DFT results

When a W_In center in InAs is calculated with r2SCAN+rVV10, the distance from the W atom to its nearest neighbour, As (charge +1) is 2.47 Å and the displacement of the W atom from the lattice site (charge +1) is 0.05 Å.